Computed values

- Y₃O₃BrCl₂ [Pmmn, No. 59]: DFT (r2SCAN) magnetic moment per atom 0.00 μ_B/atom
- CsCuHg₂I₆ (cesium copper mercury iodide) [P2₁, No. 4]: r2SCAN+rVV10 magnetic moment per atom 0.00 μ_B/atom
- ThNi₈Si₅ (thorium nickel silicide) [I4/mcm, No. 140]: DFT (r2SCAN) magnetic moment per atom 0.00 μ_B/atom
- CeNiP2 [Pmm2]: DFT (r2SCAN) magnetic moment per atom 0.00 μ_B/atom
- ZnWO4 [P2/c]: r2SCANh magnetic moment per atom 0.00 μ_B/atom
- LiNiVO₄ (lithium nickel vanadium oxide) [Imma, No. 74]: DFT-PBE magnetic moment per atom 0.00 μ_B/atom
- Rb₂Cu₂TiSe₄ (rubidium copper titanium selenide) [P4₂/mcm, No. 132]: DFT-PBE magnetic moment per atom 0.00 μ_B/atom
- Er₂Rh₃Ge (erbium rhodium germanide) [R3̄m, No. 166]: DFT (r2SCAN) (remark: 4f moments left out) magnetic moment per atom 0.00 μ_B/atom
- CsIOCl₂ [Pba2, No. 32]: r2SCAN+rVV10 magnetic moment per atom 0.00 μ_B/atom
- intermetallic La₂CdAl₃ [Pmma, No. 51]: DFT (r2SCAN) magnetic moment per atom 0.00 μ_B/atom
- FeRh₂O₆ (iron rhodium oxide) [P4₂/mnm, No. 136]: r2SCAN+U magnetic moment per atom 0.00 μ_B/atom
- KLi₃Br₄ (potassium lithium bromide) [Pmn2₁, No. 31]: r2SCAN+rVV10 magnetic moment per atom 0.00 μ_B/atom
- MnCrO₄ (manganese chromium oxide) [Cmcm, No. 63]: DFT (r2SCAN) magnetic moment per atom 0.00 μ_B/atom [experiment: Mn0.5Cr0.5O2 (alloy, orthorhombically distorted rutile, CaCl2 type, Pnnm): saturation moment per atom 0.107 μB]
- Fe(OH)Cl2·H2O [P1]: HSE06+D3 magnetic moment per atom 0.00 μ_B/atom
- Cs₂Cu₃V₂Se₈ (cesium copper vanadium selenide) [C2, No. 5]: DFT (r2SCAN) magnetic moment per atom 0.00 μ_B/atom
- NbNCl2 [Cmcm]: r2SCAN+U+rVV10 magnetic moment per atom 0.00 μ_B/atom
- CeZn6Al3 [P6/mmm]: DFT (r2SCAN) magnetic moment per atom 0.00 μ_B/atom
- LiNbO₂ (lithium niobium oxide) [P6̄m2, No. 187]: DFT (r2SCAN) magnetic moment per atom 0.00 μ_B/atom
- Sc₂(CN₂)₃ [C2/m, No. 12]: DFT-PBE magnetic moment per atom 0.00 μ_B/atom
- intermetallic Fe₃Co₄Ga [Im3̄m, No. 229]: DFT (r2SCAN) magnetic moment per atom 1.86 μ_B/atom
- Fe₃VS₄ (iron vanadium sulfide) [Cc, No. 9]: r2SCAN+rVV10 magnetic moment per atom 0.00 μ_B/atom
- Cs₂Zn₃GaP₄ (cesium zinc gallium phosphide) [C222, No. 21]: DFT (r2SCAN) magnetic moment per atom 0.00 μ_B/atom
- FePO4 [Cmcm]: hybrid DFT (HSE06) magnetic moment per atom 0.00 μ_B/atom
- intermetallic La₂GaSn₂ [Pmc2₁, No. 26]: DFT (r2SCAN) magnetic moment per atom 0.00 μ_B/atom